formula; symmetry; system; method; result
TiNbC; R3m; -; WC; calculated band-gap energy 0.0 eV
scheelite-type CaMoO4; I41/a; V substituting for Ca, 1 in 8; r2SCAN; "a-axis length 5.194 angstrom; lattice parameter c 11.37 angstrom; average distance from the dopant site to its 8 nearest neighbors 2.403 angstrom; relative change in mean atomic volume -1.385 %"
Ca2RuZn3; R-3m; -; SG4; density of states within about 0.4 eV of the Fermi energy 0.511 states/eV per atom
V3Rh7; -; (100) film, about 13 Å thick ({110} on the underlying cubic axes), with Pt for the outermost Rh; PBEsol; "average nearest-neighbor distance ⟨d_NN⟩ 2.531 angstrom; geometric thickness (center to center of the outermost atoms) 11.86 angstrom; distance from a substituent to the closest unsubstituted atom of the slab 2.588 angstrom"